According to PBE, Ga2SiO5 [Pnma] (-3% biaxial strain in the (010) plane, other dimensions held) has a mean distance to the nearest neighbour of 1.706 Å, a shortest distance from Ga to its first shell of neighbours of 1.791 Å and a longest distance from Ga to its first shell of neighbours of 1.999 Å.
At the PBE level, a sheet of tantalum(IV) selenide shows a mean distance to the nearest neighbour of 2.612 Å, a height between the outermost atoms of 3.307 Å, a lattice constant a of 3.503 Å and a mean distance from the Se site to its 3 nearest neighbours of 2.612 Å.
According to rev-vdW-DF2, SnZnSe2 [P-6m2] (on the lattice of SnZnS2) has a mean distance to the nearest neighbour of 2.512 Å and a mean distance from the Se site to its first shell of neighbours of 2.554 Å.
At the PBEsol level, a sheet of SnSSe (-0.8% biaxial strain in its plane) shows a mean distance to the nearest neighbour of 2.615 Å, a height between the outermost atoms of 3.081 Å, a shortest distance from S to its first shell of neighbours of 2.585 Å and a longest distance from S to its first shell of neighbours of 2.585 Å.
At the PBE level, trigonal AlAs$_2$Ga$_5$P$_4$ [P3m1] (+1.6% strain along the [11$\bar{2}$0] axis, no transverse cell relaxation) shows a mean distance to the nearest neighbour of 2.380 Å, a shortest distance from Al to its first shell of neighbours of 2.427 Å and a longest distance from Al to its first shell of neighbours of 2.540 Å.
According to PBE+D3(BJ), monoclinic As$_2$B$_3$GaN$_2$ [Cm] (using the GaB$_3$N$_2$P$_2$ cell parameters) has a mean distance to the nearest neighbour of 1.653 Å and a mean distance from the As site to its first shell of neighbours of 2.119 Å.
At the LDA level, a sheet of titanium(IV) selenide shows a mean distance to the nearest neighbour of 2.512 Å, a height between the outermost atoms of 3.095 Å, a lattice constant a of 3.428 Å and a mean distance from the Se site to its 3 nearest neighbours of 2.512 Å.
At the PBE level, hexagonal AgCuLa [P$\bar{6}$m2] (strained +1.5% in shear between [1$\bar{1}$00] and [11$\bar{2}$0]) shows a mean distance to the nearest neighbour of 2.840 Å, a shortest distance from Ag to its first shell of neighbours of 2.639 Å and a longest distance from Ag to its first shell of neighbours of 2.649 Å.
According to PBE+D3(BJ), orthorhombic S$_2$SiTi [Pmm2] (+1.5% strain along the [100] axis, no transverse cell relaxation) has a mean distance to the nearest neighbour of 2.455 Å, a shortest distance from Ti to its first shell of neighbours of 2.506 Å and a longest distance from Ti to its first shell of neighbours of 2.529 Å.
According to r²SCAN, cubic Mn$_3$Te$_4$Zn [P$\bar{4}$3m] (using the ZnCd$_3$Te$_4$ cell parameters) has a mean distance to the nearest neighbour of 2.763 Å and a mean distance from the Mn site to its 4 nearest neighbours of 2.813 Å.
At the PBE level, tetragonal ordered Si$_{0.75}$Sn$_{0.25}$ [P$\bar{4}$m2] (+1.6% equibiaxial strain in (001), other strain components zero) shows a mean distance to the nearest neighbour of 2.483 Å, a shortest distance from Sn to its first shell of neighbours of 2.605 Å and a longest distance from Sn to its first shell of neighbours of 2.605 Å.
According to PBEsol, a sheet of zirconium(IV) selenide (+1.5% in-plane uniaxial strain perpendicular to the shortest lattice vector) has a mean distance to the nearest neighbour of 2.677 Å, a height between the outermost atoms of 3.138 Å, a shortest distance from Zr to its first shell of neighbours of 2.677 Å, a longest distance from Zr to its first shell of neighbours of 2.689 Å and a transverse strain in the plane of -0.290 %.
According to PBE, rhombohedral C$_7$Nb$_6$Ta [R$\bar{3}$m] (+3% strain along the [11$\bar{2}$0] axis, no transverse cell relaxation) has a mean distance to the nearest neighbour of 2.238 Å, a shortest distance from Ta to its first shell of neighbours of 2.231 Å and a longest distance from Ta to its first shell of neighbours of 2.263 Å.
According to PBEsol, monoclinic Bi$_2$Sb [C2/m] (+2% strain along the [001] axis, no transverse cell relaxation) has a mean distance to the nearest neighbour of 3.012 Å, a shortest distance from Sb to its first shell of neighbours of 2.957 Å and a longest distance from Sb to its first shell of neighbours of 3.394 Å.
According to PBE, rhombohedral tetraaluminium tricarbide (+1.6% equibiaxial strain in (0001), other strain components zero) has a mean distance to the nearest neighbour of 1.990 Å, a shortest distance from C to its first shell of neighbours of 1.933 Å and a longest distance from C to its first shell of neighbours of 2.208 Å.
According to PBEsol, orthorhombic ordered WGe$_{0.5}$Si$_{0.5}$O$_4$ [Cmmm] (using the Hf$_2$GeSiO$_8$ cell parameters) has a mean distance to the nearest neighbour of 1.861 Å and a mean distance from the W site to its 6 nearest neighbours of 2.048 Å.